DFT results

the reaction Ru(EtCp)(dmpd)* → Ru(CH3C(CH)CHC(CH2)CH3)(EtCp)* + H* on Ru(0001) precovered with 10.1 H per nm², 1.59 nm² cell, dmpd: 2,4-dimethylpentadienyl / harmonic transition-state theory on optB88-vdW//rev-vdW-DF2 (remark: the same calculation in rev-vdW-DF2 missed its lab check on clean surfaces' barriers; the search may have missed a lower arrangement of the layer; may be too fast, as any rise to the separated fragments isn't counted) / log10(k_f/s⁻¹) at 200 °C 5.5 / log10(k_f/s⁻¹) at 300 °C 6.8 / log10(k_f/s⁻¹) at 400 °C 7.8
the reaction Mo(N(CH3)2)2* + O* → Mo(CH3NCH2)(N(CH3)2)* + OH* on Mo(110) / harmonic transition-state theory on r2SCAN+rVV10//rev-vdW-DF2 (remark: the same calculation in rev-vdW-DF2 missed its lab check on barriers) / 200 °C forward rate constant per site at unit coverages, log10(k/s⁻¹) -2.4 / 300 °C forward rate constant per site at unit coverages, log10(k/s⁻¹) 0.2 / 400 °C forward rate constant per site at unit coverages, log10(k/s⁻¹) 2.0 / log₁₀(k_−1/s⁻¹), reverse step, per site with θ = 1 for each reacting adsorbate, T = 300 °C 2.6